DFT results

According to PBEsol ΔSCF on r2SCAN+rVV10 geometries, a C atom (in C4H9S; bonded to 3 H and C) of reacted BuSH (split into C4H9S (on Mo) and H (on Mo)) on pristine molybdenum (110) substrate (coverage 0.89 per nm²) (remark: its lab check passed, but had no case like this; other products may be lower; the hole is probably overscreened in this small cell) has a C 1s core-level binding energy relative to E$_{F}$ (calibrated against one experimental peak) of 284.69 eV.
According to PBEsol ΔSCF on r2SCAN+rVV10 geometries, a C atom (bonded to N and 2 C) of gaseous aniline (isolated molecule) has a C 1s binding energy (referenced to the vacuum level, calibrated to one measured line) of 291.40 eV and a C 1s XPS peak shift in binding energy, referenced to C with 4 bonded H neighbours in CH$_{4}$ vapour of 0.56 eV.
According to PBEsol ΔSCF on r2SCAN+rVV10 geometries, a C atom (in C16H41HfN4; bonded to 3 H and C; 2.5 Å above the adsorbate-free surface's top heavy atom) of reacted Hf(NEt2)4 (turned into C16H41HfN4 (with H from the slab, on O)) on α-cristobalite SiO$_{2}$(101) surface with 4.9 single silanol groups per nm² (coverage 0.61 per nm²) (remark: its lab check passed, but had no case like this; other products may be lower) has a BE(C 1s) relative to E$_{vac}$ of the surface prior to adsorption (single-line experimental calibration) of 290.55 eV.
At the PBEsol ΔSCF on r2SCAN+rVV10 geometries level, a C atom (bonded to H, 2 C and Ru; C-C 1.45 to 1.46 Å, C-Ru 2.09 Å) of intact adsorbed Ru(EtCp)2 on pristine rhodium (111) substrate (coverage 1.01 per nm²) (remark: its lab check passed, but had no case like this; partly dissociated, with a bond stretched by over 18%) shows a C 1s core-level binding energy relative to E$_{F}$ (calibrated against one experimental peak) of 284.20 eV.
At the PBEsol ΔSCF on r2SCAN+rVV10 geometries level, a C atom (in C4H11NSi; bonded to 3 H and N; C-N 1.51 Å) of reacted SiMe3(NMe2) (split into C4H11NSi (on N and Si), H (on N) and CH3 (on Si)) on clean β-Si$_{3}$N$_{4}$(0001) surface (coverage 0.67 per nm²) (remark: its lab check passed, but had no case like this; the surface is metastable, as it has a lower form; other products may be lower) shows a BE(C 1s) relative to E$_{vac}$ of the surface prior to adsorption (single-line experimental calibration) of 291.75 eV.
At the PBEsol ΔSCF on r2SCAN+rVV10 geometries level, a C atom (bonded to H and 2 C, and to Ni of the surface; one of 2 alike) of intact adsorbed CoCp(CO)2 on bare (010) surface of NiSi (space group Pnma, b < a and b < c) (coverage 0.89 per nm²) (remark: its lab check passed, but had no case like this; the thin slab distorts; the surface is metastable, as it has a lower form; partly dissociated, with a bond stretched by over 18%; a bond of the surface opens) shows a C 1s core-level binding energy relative to E$_{F}$ (calibrated against one experimental peak) of 284.09 eV.
At the RPBE ΔSCF on r2SCAN+rVV10 geometries level, a C atom (in C8H10O2Ru; bonded to 3 C and Ru; one of 2 alike) of the adsorbed product of the step Ru(dmbd)(CO)3 → Ru(dmbd)(CO)2* + CO* (dmbd = 2,3-dimethylbutadiene) on Ru(0001), with a quarter layer of O in hcp hollows (2×2) (coverage 0.99 per nm²) (remark: its lab check passed, but had no case like this; the product may have lower forms) shows a C 1s core-level binding energy relative to E$_{F}$ (calibrated against one experimental peak) of 284.48 eV.
According to HSE06 ΔSCF on r2SCAN+rVV10 geometries, a C atom (bonded to 3 H and N; one of 8 alike) of intact adsorbed Zr(NMe2)4 on pristine α-Al$_{2}$O$_{3}$(0001) (coverage 0.73 per nm²) (remark: its lab check passed, but had no case like this) has a BE(C 1s) relative to E$_{vac}$ of the surface prior to adsorption (single-line experimental calibration) of 290.64 eV.
According to RPBE ΔSCF on r2SCAN+rVV10 geometries, a C atom (bonded to N and 2 C; C-N 1.36 Å, C-C 1.39 to 1.41 Å) of gaseous benzotriazole (isolated molecule) has a C 1s binding energy (referenced to the vacuum level, calibrated to one measured line) of 291.64 eV and a C 1s XPS peak shift in binding energy, referenced to C with 4 bonded H neighbours in CH$_{4}$ vapour of 0.80 eV.
At the PBEsol ΔSCF on r2SCAN+rVV10 geometries level, a C atom (bonded to H, 2 C and Zr; one of 5 alike) of intact adsorbed ZrCp(NMe2)3 on bare TiN (100) substrate (coverage 0.86 per nm²) (remark: its lab check passed, but had no case like this; the hole is probably overscreened in this small cell; a charge-transfer final state, so the main line may lie higher) shows a C 1s core-level binding energy relative to E$_{F}$ (calibrated against one experimental peak) of 285.39 eV.
According to PBEsol ΔSCF on r2SCAN+rVV10 geometries, a C atom (bonded to H, 2 C and Ru; one of 6 alike) of intact adsorbed RuCp2 on pristine iridium (111) substrate (coverage 0.98 per nm²) (remark: its lab check passed, but had no case like this; partly dissociated, with a bond stretched by over 18%; at best metastable, as a reacted form is lower) has a C 1s core-level binding energy relative to E$_{F}$ (calibrated against one experimental peak) of 284.42 eV.
At the HSE06 ΔSCF on r2SCAN+rVV10 geometries level, a C atom (bonded to 3 C) of gaseous isobutene (isolated molecule) shows a C 1s binding energy (referenced to the vacuum level, calibrated to one measured line) of 290.78 eV and a C 1s XPS peak shift in binding energy, referenced to C with 4 bonded H neighbours in CH$_{4}$ vapour of -0.06 eV.
According to r2SCAN ΔSCF on r2SCAN+rVV10 geometries, a C atom (in C4F3; bonded to F and C, and to Si and Ti of the surface) of reacted hexafluorobutadiene (split into C4F3 (on Si and Ti) and 3 × F (on Ti)) on pristine C54 TiSi$_{2}$(001) (coverage 0.64 per nm²) (remark: its lab check passed, but had no case like this; the thin slab distorts; the surface is metastable, as it has a lower form; other products may be lower) has a C 1s core-level binding energy relative to E$_{F}$ (calibrated against one experimental peak) of 285.25 eV.
According to HSE06 ΔSCF on r2SCAN+rVV10 geometries, a C atom (in C2H6N; bonded to 3 H and N; one of 2 alike) of the adsorbed product of the step SiMe3(NMe2) → SiMe3* + NMe2* on clean Ge(100)-p(2×2) surface with asymmetric dimers (coverage 0.78 per nm²) (remark: its lab check passed, but had no case like this; the product may have lower forms) has a BE(C 1s) relative to E$_{vac}$ of the surface prior to adsorption (single-line experimental calibration) of 289.79 eV.
According to HSE06 ΔSCF on r2SCAN+rVV10 geometries, a C atom (bonded to H and 2 C; one of 5 alike) of intact adsorbed aniline on clean m-HfO$_{2}$(001) (coverage 0.95 per nm²) (remark: its lab check passed, but had no case like this; the surface is metastable, as it has a lower form) has a BE(C 1s) relative to E$_{vac}$ of the surface prior to adsorption (single-line experimental calibration) of 290.39 eV.
According to PBEsol ΔSCF on r2SCAN+rVV10 geometries, a C atom (bonded to 2 H and 2 C) of intact adsorbed (3-dimethylaminopropyl)dimethylindium on bare amorphous InGaZnO4 (coverage 0.86 per nm²) (remark: its lab check passed, but had no case like this; one small patch, and a learned potential made the glass; partly dissociated, with a bond stretched by over 18%; at best metastable, as a reacted form is lower) has a BE(C 1s) relative to E$_{vac}$ of the surface prior to adsorption (single-line experimental calibration) of 290.79 eV.